Computed values

hybrid DFT (HSE06) predicts that a Ca–Ge defect pair (Ca_Al–Ge_Al) in corundum (aluminum oxide) (in its lowest form at each charge) (remark: the supercell may bias an open shell's anisotropy; not checked against measurements) has a linear strain dependence of the formation energy under in-plane biaxial tension on (001), defect charge +2, Fermi level pinned at the valence band edge of -215 meV/%, a dE_f/dε for uniaxial stress ∥ [100] (ε > 0 in tension, q = +2, EF = E_VBM, min. over orientations) of -96 meV/% and a max ∂E_form/∂ε for [100] uniaxial stress, tension positive, maximum taken over orientations, charge state q = +2, εF = VBM of -42 meV/%.